First-principles data

TlPb2Mg2V3O12 in I41/acd by r2SCAN+U => G 45 GPa, tensile modulus 117 GPa
CuIrTe2 in P-3m1 by DFT-PBEsol => G 40 GPa, tensile modulus 108 GPa
AgSi<sub>2</sub>As<sub>3</sub> in Imm2 by DFT-r2SCAN => G 32 GPa, tensile modulus 84 GPa
LaSm<sub>2</sub>Th<sub>4</sub>N<sub>7</sub> in R-3m by DFT-r2SCAN => G 92 GPa, tensile modulus 232 GPa
NaLi<sub>2</sub>As in Pnma by DFT-r2SCAN => G 15.5 GPa, tensile modulus 39.3 GPa
La2Cu3Al5 in P4mm by DFT-r2SCAN => G 53 GPa, tensile modulus 133 GPa
MnCo<sub>3</sub> in R-3m by DFT-r2SCAN => G 103 GPa, tensile modulus 258 GPa
FeBe4 in I4/m by DFT-r2SCAN => G 122 GPa, tensile modulus 286 GPa
chalcopyrite BeSnP<sub>2</sub> by DFT-r2SCAN => G 55 GPa, tensile modulus 134 GPa
Zr<sub>3</sub>Ta<sub>2</sub>Sn<sub>3</sub> in P6<sub>3</sub>/mcm by DFT-r2SCAN => G 25 GPa, tensile modulus 71 GPa
CdAlSiAs3 in Cm by r2SCAN+rVV10 => G 36 GPa, tensile modulus 93 GPa
chalcopyrite silver aluminum diselenide by r2SCAN+rVV10 => G 16 GPa, tensile modulus 44 GPa
Rb<sub>3</sub>TlNd<sub>4</sub>Te<sub>8</sub> in R-3m by r2SCAN+rVV10 => G 18 GPa, tensile modulus 46 GPa
SrNiBN in P4/nmm by DFT-r2SCAN => G 63 GPa, tensile modulus 160 GPa
MgZn<sub>4</sub>Be<sub>3</sub>Te<sub>8</sub> in P1 by DFT-r2SCAN => G 28 GPa, tensile modulus 70 GPa
Nb8V2Tc4O7 in P4/mmm by DFT-r2SCAN => G 141 GPa, tensile modulus 358 GPa
Mn<sub>4</sub>CoNi<sub>3</sub> in Im-3m by DFT-r2SCAN => G 102 GPa, tensile modulus 255 GPa
Tl<sub>4</sub>Si<sub>2</sub>Te<sub>5</sub>Se in P2<sub>1</sub> by r2SCAN+rVV10 => G 7 GPa, tensile modulus 20 GPa
TiMo<sub>3</sub>N<sub>4</sub> in Fmm2 by DFT-r2SCAN => G 221 GPa, tensile modulus 550 GPa
SrGa<sub>2</sub>N<sub>2</sub> in R-3m by DFT-r2SCAN => G 87 GPa, tensile modulus 210 GPa
Ta4CN4 in I4/m by DFT-r2SCAN => G 164 GPa, tensile modulus 413 GPa
LuAuSn in F-43m by DFT-r2SCAN => G 50 GPa, tensile modulus 127 GPa
ordered Mg<sub>0.5</sub>Cd<sub>0.5</sub> in Pm-3m by DFT-r2SCAN => G 10 GPa, tensile modulus 29 GPa
Zn<sub>2</sub>PtO<sub>4</sub> in Cmmm by DFT-r2SCAN => G 54 GPa, tensile modulus 143 GPa